| formula | case | theory | remark | result |
|---|---|---|---|---|
| freestanding (011)-oriented monoclinic ZrO2 (P21/c) thin film with a thickness of 8 cation layers | pristine surfaces, ε_biaxial = +1.5% | LDA on r2SCAN+rVV10 geometries | not checked against measurements | E_surf (mean of both faces, relative to the equally strained crystal) 1.62 J m⁻²; ΔE vs. unstrained bulk m-phase (P21/c) 524.6 meV per cation; energy of the corresponding bulk at the same strain with respect to unstrained monoclinic (P21/c) bulk 31.4 meV per cation; magnitude of the vacuum-level step across the film 0.00 eV |
| unsupported (100) nanosheet comprising 6 cationic layers of antipolar Pbca-HfO2 | indices for (a, b, c) = (10.0, 5.2, 5.0) Å, substitutional NH on O sites, 2 per 26 Å² on each side | HSE06 on r2SCAN+rVV10 geometries | not checked against measurements | E_surf (mean of both faces, relative to the crystal and free NH3 and H2O at 0 K) 2.93 J m⁻²; relative energy (references: monoclinic P21/c bulk, free NH3 and free H2O, 0 K) 859.6 meV per cation; energy of the uncleaved crystal above the bulk monoclinic phase (space group P21/c) 57.8 meV per cation; reaction energy relative to the bare film per O replaced by NH, with NH3 consumed and H2O released (negative if favorable) 0.804 eV |